Computed values

Crystal, System, Functional, Remark, Result
reaction Rh(acac)(cod)* → Rh(acac)* + cod* on Rh(111) precovered with 7.6 O per nm², "1.57 nm² cell, acac: acetylacetonate, cod: 1,5-cyclooctadiene", r2SCAN+rVV10//rev-vdW-DF2, "the same calculation in rev-vdW-DF2 missed its lab check on clean surfaces' barriers; the layer rearranges into a higher form than its reference, and a lower one may exist; the layer has a lower arrangement that the search missed; the search may have missed a lower arrangement of the layer; only an estimate, as no saddle converged; the slab's lower magnetic state isn't used", barrier height from the adsorbed reactant to the transition state 1.52 eV
(2×1)-reconstructed Si(100) surface with each dimer atom capped by one Cl, "surface Cl atom (bonded to Al of the adsorbate; 2.7 Å above the adsorbate-free surface's top heavy atom) beside reacted AlHMe2 (split into CH4AlCl (with Cl from the slab, on Cl) and CH3 (on Si)), coverage 0.85 per nm²", r2SCAN ΔSCF on r2SCAN+rVV10 geometries, "its lab check passed, but had no case like this; other products may be lower", "Cl 2p3/2 core-level binding energy (CLBE, from the surface's pre-adsorption vacuum level, aligned to one measured peak) 203.85 eV"